With ωB97X-D3(BJ), we obtain for the transition state of the gas-phase protolysis NbH3Cp2 + HCOOH → NbH2(HCOO)Cp2 + H2 (on the singlet surface) a Nb-H distance (breaking bond) of 2.46 Å, a Nb-H Mayer bond order (breaking bond) of 0.19, a H-O distance (breaking bond) of 1.91 Å, a H-O Mayer bond order (breaking bond) of 0.00, a Nb-O distance (forming bond) of 2.70 Å and a Nb-O Mayer bond order (forming bond) of 0.26.